Computed values

| formula | case | functional | remark | result |
|---|---|---|---|---|
| Sc-doped wurtzite GaN with Sc on 8.33% of cation sites | (0001)-oriented film at +3% epitaxial strain, biaxial, one Ga44Sc4N48 special quasirandom structure, uniform switching through the hexagonal layered (h-BN-type) phase | r²SCAN+rVV10 | not checked against measurements | energy barrier for polarization reversal 368.1 meV per formula unit; ΔE(reversed − initial), same dopant site occupancy 0.0 meV per formula unit |
| Cl2 adsorbed on the clean m-ZrO2(-111) surface | adsorbed without dissociation, 0.75/nm² | HSE06-D3//r²SCAN+rVV10 | not checked against measurements; at best metastable, as a reacted form is lower in r2SCAN+rVV10 | adsorption energy E_ads (negative = exothermic) -0.68 eV |
| GeF + F⁻ channel of DEA to gaseous GeF2 | - | r²SCAN-D4//ωB97X-D3(BJ) | not checked against measurements | thermochemical threshold E_th(0 K) 2.36 eV |
| Si(111) with one H bonded to every outermost Si atom | etch step (*Si)SiF3 → *SiF + SiF2(g) (SiF2 leaving), 1.15 nm² supercell | rev-vdW-DF2//r²SCAN+rVV10 | r2SCAN+rVV10 missed its lab check on barriers | energy barrier 2.00 eV; reverse barrier from the adsorbed products 0.25 eV; largest cumulative energy rise from any state to a later one on the reaction and desorption pathway 2.00 eV |